[r2SCAN+rVV10//rev-vdW-DF2] reaction Ni(Me-amd)2* → Ni(CH3NC(CH3)NCH2)(Me-amd)* + H* on Ni/Si-terminated NiSi(111) precovered with 1.3 Me-amd per nm², 1.54 nm² cell, Me-amd: N,N'-dimethylacetamidinate (remark: the same calculation in rev-vdW-DF2 missed its lab check on clean surfaces' barriers): activation barrier from the adsorbed reactant = 0.90 eV, energy of the transition state relative to the gas-phase reactant = -3.70 eV, energy of the transition state less that on the clean surface, both relative to the gas = 0.15 eV
[PBEsol] H-terminated Si(110) (apart from the reaction site), band of the twist of SiH2 bonded to Ge and Si (mixed with the rock of SiH3 bonded to Si; one mode per cell) at the reacting site after the step Si2H6(g) → Si2H5* + H* (at two bonded surface atoms (bare Si and bare Ge)), 1.3 nm² per periodic cell (remark: not checked against measurements; the product may have lower forms): infrared intensity (per cell, field normal to the surface) = 0.9 km/mol
[ωB97M-V/SMD//B3LYP-D4 with no outer waters] aqueous [Hf(C4H3O5)(OH)(H2O)3], distorted capped octahedral, singlet, ligand bound by 1 alcohol O and 2 carboxyl O; ligand, in any protonation state: L-malate: HOMO energy = -9.653 eV, LUMO energy (may be a diffuse state) = 0.546 eV, continuum solvation energy = -314.8 kJ/mol, dipole moment = 24.13 D
[optB88-vdW//rev-vdW-DF2] Co(acac)3 adsorbed on Si-terminated CoSi2(111) precovered with 16.1 Si per nm², 1.49 nm² cell, acac: acetylacetonate (remark: the same calculation in rev-vdW-DF2 missed its lab check on clean surfaces; it binds differently on the clean surface): change in adsorption energy from the clean surface (positive if weaker) = -0.87 eV
[PBEsol] defective rutile TiO2 with 2 Ti substituted by W and 1 additional Ti atom removed in a cell of 16 formula units, lowest-total-energy arrangement found, relaxed lattice and positions, Fmm2, b ≥ a in ideal rutile axes (remark: not checked against measurements; functionals disagree on whether it's polar; undoped rutile TiO2 comes out much too soft; includes local shifts around the defects): mean polar displacement of Ti along a = 0.000 Å, mean polar displacement of Ti along b = 0.000 Å, mean polar displacement of Ti along c = 0.026 Å
[r2SCAN] amorphous InGaZnO4 quenched at 270 K/ps, In atom (neighbours O at 2.05, 2.10, 2.21, 2.25 and 2.26 Å; nearest metal Ga at 3.01 Å; 4.67 Å from the defect) at an O vacancy holding one H (charge 0; as H on metal; the missing O was bonded to 1 In and 3 Zn; nearest metals Zn at 1.9 Å, Zn at 2.1 Å, Zn at 2.3 Å, In at 2.5 Å and Ga at 3.7 Å) (remark: not checked against measurements; a learned potential made the glass; the structure isn't a minimum in HSE06; this method's Ga and In couplings were 30 to 70% too small in two measured radicals; the isotropic part lacks core polarization; this form is never the stable one in HSE06): isotropic ¹¹⁵In hyperfine coupling = 240 MHz, principal ¹¹⁵In hyperfine value (smallest in size) = 227 MHz, principal ¹¹⁵In hyperfine value (middle in size) = 230 MHz, principal ¹¹⁵In hyperfine value (largest in size) = 263 MHz
[DD-RSH-CAM] orthorhombic Sb2Se3 (Pnma), W on Sb's site, on the 4c site with 5 Se neighbours at a mean 2.84 Å (remark: spin-orbit coupling matters here, and is left out; less sure for a partly filled d or f shell; a charge may not be stable): transition level above valence band (-1/-2) = 1.20 eV, transition level below conduction band (-1/-2) = 0.17 eV
[PBEsol] Ruddlesden-Popper Sr5Ti4O13 with 2 Ba for Sr in 2 formula units, lowest arrangement found, stress-free, space group Cc, the ideal Ruddlesden-Popper cell's axes a ≤ b (remark: not checked against measurements; functionals disagree on whether it's polar; the cell is polar, so this may be a frozen ferroelectric's response; includes local shifts around the defects): ionic polarization from formal charges = 6.8 μC/cm²
[PBEsol] rutile TiO2 with 1 Dy for Ti and 1 interstitial H in 16 formula units, lowest arrangement found, stress-free, space group P1, the ideal rutile cell's axes a ≤ b (remark: the same calculation in PBEsol on the r2SCAN+rVV10 structure missed its lab check; the rutile cell can't hold a distortion that may lower it): optical permittivity along a = 6.79, optical permittivity along b = 6.80, optical permittivity along c = 7.97
[RPBE] Sb migration in bulk fcc Ir (remark: the same calculation in r2SCAN missed its lab check): energy of the substitutional Sb above the most stable state of Sb there = 0.00 eV, energy of the pair of substitutional Sb and a vacancy on Ir sites above the most stable state of Sb there = 0.98 eV
[PBEsol on HSE06 geometries] rutile TiO2, Mo_Ti, charge 0, spin 1, about C2h symmetry, nucleus: O with 3 Ti at 1.94 to 1.97 Å, 5.44 Å from the atom with the most spin, mean of 2 alike: isotropic ¹⁷O hyperfine coupling a = -1.10 MHz, axial ¹⁷O hyperfine coupling b (A∥ = a + 2b) = 0.04 MHz, quadrupole coupling eQVzz/h of ¹⁷O = 0.97 MHz, net spin on the atom (in its Voronoi cell) = 0.000 electrons
[r2SCAN] orthorhombic TiSi (Pnma, orthorhombic), Mg_i migration, b < c < a (remark: not checked against measurements): migration barrier (along [010]) = 1.69 eV, migration barrier (in all three dimensions) = 1.71 eV, solution energy at the highest saddle (against bulk Mg) = 7.39 eV, energy of the true interstitial above the lowest form, where it takes a host atom's site = 0.24 eV, migration barrier as a true interstitial, never resting on a host atom's site = 1.44 eV
[harmonic transition-state theory on r2SCAN+rVV10//rev-vdW-DF2] H2O(ads) → OH(ads) + H(ads) on Ru(0001) at a CH2CHCHCH2 precoverage of 2.0 nm⁻², slab cell with a surface area of 1.02 nm² (remark: the same calculation in rev-vdW-DF2 missed its lab check on clean surfaces' barriers): log10 of the forward rate constant in s⁻¹ (200 °C) = 7.5, log10 of the forward rate constant in s⁻¹ (300 °C) = 8.4, log10 of the forward rate constant in s⁻¹ (400 °C) = 9.0, log10 of the backward rate constant in s⁻¹ (300 °C, per site at unit coverages) = 2.1
[ωB97M-V//ωB97X-D3(BJ)] reactant complex of the gas-phase abstraction Cu(Me-amd) + Cl → Cu(CH3NC(CH3)NCH2) + HCl, doublet; Me-amd: N,N'-dimethylacetamidinate (remark: not checked against measurements): enthalpy at 298 K relative to the separated reactants = -320.2 kJ/mol
[r2SCAN with HSE06 band edges] ordered Hf0.5Zr0.5O2 (P21, monoclinic), Rh_Hf, ordered alloy, at the chemical-potential limit that minimizes the defect formation energy, μ_Rh = -0.32 eV and μ_Hf = -8.85 eV referenced to the elements (remark: not converged with the cell's size; not checked against measurements): formation energy with Fermi level at valence band top (charge +3) = -0.59 eV
[rev-vdW-DF2] β-Si3N4(10-10) with 4.5 NH2/nm² and 4.5 NH/nm², band of the rock of NH2 bonded to Si (the higher in wavenumber of 2 such; one mode per cell) at the reacting site after the step N-H* + Hf(NMe2)4 → N-Hf(NMe2)3* + HNMe2, 1.3 nm² per periodic cell (remark: not checked against measurements; the product may have lower forms): infrared intensity (per cell, field normal to the surface) = 0.3 km/mol
[CCSD(T)//ωB97X-D3(BJ)] the gas-phase ion-pair formation e⁻ + GaMe3(NCMe) → GaMe2(NCMe)⁺ + CH3⁻ + e⁻, NCMe: acetonitrile (remark: not checked against measurements): thermochemical threshold energy at 0 K = 7.98 eV
[r2SCAN] amorphous multicomponent oxide with In, Ga and Zn cations in a mole ratio of 2:1:1, O atom (bonded to 3 In and 1 Zn; 3.29 Å from the defect) at an O vacancy with one H 2.6 Å away (charge -1; as H on metal; the missing O was bonded to 1 In, 1 Ga and 2 Zn; the metals nearest to the vacant site are Ga at 1.6 Å, In at 1.7 Å, Zn at 2.2 Å, Zn at 2.3 Å and Zn at 3.6 Å) (remark: not checked against measurements; a learned potential made the glass; metals trap two of the electrons, and in HSE06 such forms are almost never as stable as charge +1; without the cell's charged background, about 0.2 eV higher per unit of positive charge; with the core hole its sign may differ): initial-state O 1s binding-energy shift (relative to its element's mean in the defect-free film) = -0.32 eV, initial-state O 1s binding-energy shift (relative to the same atom without the defect) = -0.06 eV
[r2SCAN+rVV10] hydroxylated α-Al2O3(0001), with 15.3 bridging OH per nm², surface Al atom (bonded to 5 O; 1.4 Å below the adsorbate-free surface's top heavy atom) beside the adsorbed product of the step O-H* + WCl5 → O-WCl4* + HCl, coverage 0.73 per nm² (remark: the product may have lower forms): shortest bond length Al-O = 1.78 Å, longest bond length Al-O = 1.91 Å
[PBEsol ΔSCF on r2SCAN+rVV10 geometries] amorphous HfO2 with 6.7 F per nm², Hf atom (bonded to 4 Cl, and to 2 F of the surface) of intact adsorbed HfCl4, coverage 0.84 per nm² (remark: its lab check passed, but had no case like this; one small patch, and a learned potential made the glass; the surface is metastable, as it has a lower form; its calibration, in a metal, may not carry over; a bond of the surface opens; less sure for a transition metal in a compound): core-level Hf 4f7/2 binding energy (from the vacuum level of the adsorbate-free surface, calibrated to one measured line) = 22.42 eV
[rev-vdW-DF2] the reaction AlH3(N(CH3)3)* → AlH3* + N(CH3)3* on Al-terminated Al3Ta(110) precovered with 7.2 Br per nm², 1.4 nm² cell (remark: this method missed its lab check on clean surfaces' barriers; the layer has a lower arrangement that the search missed; the surface itself rearranges; may include a further rebuilding of the surface; the saddle is mainly another motion than the bond's breaking; it binds differently on the clean surface): energy of the transition state less that on the clean surface, both relative to the gas = 0.61 eV
[r2SCAN+rVV10//rev-vdW-DF2] reaction TiCpCl3* → TiCpCl2* + Cl* on Si-terminated C54-TiSi2(111) precovered with 17.6 Ti per nm², slab cell with a surface area of 1.36 nm² (remark: the same calculation in rev-vdW-DF2 missed its lab check on clean surfaces' barriers; it binds differently on the clean surface): energy of the transition state less that on the clean surface, both relative to the gas = -4.40 eV
[HSE06 on r2SCAN geometries] amorphous multicomponent oxide with In, Ga and Zn cations in a mole ratio of 2:1:3, O atom (bonded to 2 In, 1 Ga and 1 Zn; 3.42 Å from the defect) at an O vacancy (charge +2; the missing O was bonded to 2 In and 1 Zn; nearest metals Zn at 2.4 Å, Zn at 2.6 Å, In at 2.7 Å, In at 3.0 Å and In at 3.1 Å) (remark: such values missed their lab check; a learned potential made the glass): quadrupole coupling C_Q of ¹⁷O = -3.09 MHz
[r2SCAN] layered h-Zn0.67Mg0.33O (constrained flat) with 8.33 cat.% Li and charge-compensating oxygen vacancies (4.17% of O sites), fully relaxed, single Zn28Mg16Li4O46 SQS (remark: not checked against measurements): lattice constant a = 3.459 Å, lattice constant c = 4.321 Å
[HSE06] cubic ordered In0.25Al0.75P (P-43m, cubic), Pd_i, chemically ordered alloy (remark: a lower state may be missing; less sure for a partly filled d or f shell; the host's gap may be too narrow; this method missed its lab check): transition level above valence band (+1/0) = 0.16 eV, transition level below conduction band (+1/0) = 2.25 eV
[PBEsol ΔSCF on r2SCAN+rVV10 geometries] bare InP(110), C atom (in C2H6N; bonded to 3 H and N; one of 2 alike) of the adsorbed product of the step Hf(NMe2)4 → Hf(NMe2)3* + NMe2*, coverage 0.68 per nm² (remark: not checked against measurements; the product may have lower forms): core-level C 1s binding-energy shift (relative to C bonded to 3 H and N in gaseous Hf(NMe2)4, a mean over 8 such atoms) = -1.30 eV
[r2SCAN+rVV10] bare (100) facet of CoO, reaction Co* + 2 CH3COOH(g) → Co vacancy holding 2 H + Co(CH3COO)2(g) at a top Co atom (originally bonded to 5 O), 1.42 nm² slab cell (remark: this method missed its lab check on which materials etch; a structure isn't fully relaxed; another spin state is close in energy): overall reaction energy per atom removed = 0.35 eV
[r2SCAN ΔSCF] orthorhombic Hf0.5Zr0.5O2 sandwiched between W(001) electrodes with 6.0 additional O atoms/nm², W atom (bonded to 1 O at 1.95 Å, 1 N at 2.08 Å and 6 W at 2.72 to 3.32 Å; bonded to the added N; in the electrode's outer plane that the polarization points away from) at N on O's site (1.3 Å outside the electrode's outer plane that the polarization points away from) in a stack (remark: atoms' shifts narrowly missed their lab check; one small model of the interface; the stack has a lower, rebuilt form): core-level W 4f binding-energy shift (relative to the same atom without the defect) = -0.10 eV
[HSE06 ΔSCF on r2SCAN geometries] amorphous In2O3, In atom (neighbours O at 2.09, 2.11, 2.17, 2.25, 2.30 and 2.37 Å; nearest metal In at 3.21 Å), defect-free, quenched sample 5 (remark: not checked against measurements; a learned potential made the glass): core-level In 3d binding-energy shift (relative to its element's mean in the defect-free film) = -0.13 eV
[DD-r2SCAN] zircon (ZrSiO4), P_Si–P_Si, ground-state configuration in each charge state (remark: the pair may not be bound; not checked against measurements): transition level above valence band (+2/0) = 6.27 eV, pressure coefficient of the transition level's height above the valence band (+2/0) = 18 meV/GPa, pressure coefficient of the transition level's depth below the conduction band (+2/0) = 9 meV/GPa
[r2SCAN+rVV10//rev-vdW-DF2] reaction SiN(CH3)2* + H* → HN(CH3)2* + Si* on Si-terminated ZrSi2(021) (axes c < a < b) (remark: not checked against measurements): reaction energy (each species adsorbed separately) = 0.56 eV
[ωB97M-V//ωB97X-D3(BJ)] gaseous Co(vtms)(NO), name: nitrosyl(vinyltrimethylsilane)cobalt (remark: not checked against measurements; spin-contaminated; a ground state's spin is unsure): adiabatic ionization energy = 6.45 eV